Calculated properties

Crystal	Space group	Case	Functional	Result
TiSnO3	No. 11	(010)-plane biaxial strain: +1.2%	rVV10	energy relative to the unstrained cell 1.028 meV/atom; mean in-plane stress, positive in tension 0.893 GPa
AuCs2Cl	No. 63	(001)-plane biaxial strain: +2.4%	PET-OMat-S+D3(BJ) (machine-learned potential)	energy relative to the unstrained cell 3.077 meV/atom; mean in-plane stress, positive in tension 0.485 GPa
ZrS2	No. 186	+1% uniaxial strain parallel to [11-20]	PET-OMat-S+D3(BJ) (machine-learned potential)	energy relative to the unstrained cell 0.839 meV/atom; uniaxial stress, positive in tension 1.216 GPa
CuPt-ordered GaP0.5As0.5	-	biaxially strained by +1% in the (0001) plane, cell otherwise fixed	MACE-MPA-0 (machine-learned potential)	energy relative to the unstrained cell 2.465 meV/atom; mean in-plane stress, positive in tension 1.736 GPa